We ran r2SCAN+rVV10 on ordered WTe$_{0.5}$Se$_{1.5}$ (space group P$\bar{6}$m2) and found that its theoretical energy band gap is 0.88 eV.